Simulation summary

## NiPdCoFe [Pmmm], +3% equibiaxial strain in (100)
EAM (force field) results
cell volume per atom: 12 Å³ per atom

## MgZn5O6 [C222], -1.5% uniaxial strain along [001]
SevenNet-0 (machine-learned potential) results
cell volume per atom: 12 Å³ per atom